First-principles data

Crystal & System & Functional & Remark & Number of contacts per unit area between film N and electrode Mo atoms [per nm²] & Minimum d(N–Mo) across the interface (film N, electrode Mo) [Å] & Average length of interfacial contacts between N atoms of the film and Mo atoms of the electrode [Å] & Number of contacts per unit area between film Al and electrode Mo atoms [per nm²] & Minimum d(Al–Mo) across the interface (film Al, electrode Mo) [Å] & Average length of interfacial contacts between Al atoms of the film and Mo atoms of the electrode [Å] \\
\hline
Mo(111)/wz-AlN(0001)/Mo(111) heterostructure under short-circuit conditions & 8 cation planes thick, bcc Mo strained to fit the film, abrupt single-domain model, at the interface that the polarization points toward & r2SCAN+rVV10 & not checked against measurements; an electrode reconstructed; the film reconstructed here & 4.0 & 2.44 & 2.46 & 24.0 & 2.59 & 2.81 \\
Mo(110)/wz-Al0.67Sc0.33N(0001)/Mo(110) heterostructure under short-circuit conditions & 8 cation planes thick, ordered alloy with zigzag chains of the rarer cation, bcc Mo strained to fit the film, abrupt single-domain model, with 2/3 N added for each outermost cation at its top interface, polarized away from the top interface, at the interface that the polarization points away from & r2SCAN+rVV10 & not checked against measurements; an electrode reconstructed & 47.0 & 1.93 & 2.13 & 8.4 & 2.72 & 2.98 \\